Calculated properties

NbBO4 in #88 by r2SCAN → net spin moment 0.00 Bohr magnetons per atom
Ag2HgSnSe4 in Pc by HSE06 → calculated energy band gap 0.64 eV
TaK3Se4 in #215 by PBE → E_form -1.10 eV atom⁻¹
Ca2LuCu4 in R-3m by r2SCAN → E_form -0.16 eV atom⁻¹
ZnLaGe in #194 by PBE → crystallographic density Dx 6.55 g/cm^3, cohesive energy (E_coh) 3.73 eV atom⁻¹, total DOS at the Fermi energy 0.34 per eV per atom
Mn3F8 in #2 by r2SCAN+U → crystallographic density Dx 3.56 g/cm^3, energy above the convex hull of competing phases 15 meV per atom
Al2Ca2Se5 in #4 by r2SCAN+rVV10 → calculated energy band gap 2.76 eV
Ba2BN2H3 in P3m1 by r2SCAN → E_form -0.69 eV atom⁻¹